DFT results

interfacial Al in the Mo(110)/Si₃N₄(0001) coincidence interface (beta polymorph of Si₃N₄), ground-state solute site, one solute per 1.05 nm² of interface, lattice-matched at 15:2 surface cells with a 19.5° twist, Si₃N₄ strained by 3.6% and 1.5% by DFT (r2SCAN) (remark: an idealized interface, with no sites tried inside the Si3N4) → shortest Al-Mo distance from the solute 2.63 Å, shortest Al-N distance from the solute 3.04 Å, shortest Al-Si distance from the solute 3.29 Å, Bader charge of the Al solute 0.98 e, Voronoi volume of the Al solute 17.7 Å³